{"formula": "Au3Ag4In2", "sg": "C2/m", "case": "(001) slab, 8.2 Å thick", "xc": "HSE06", "theoretical band gap [eV]": 0.00}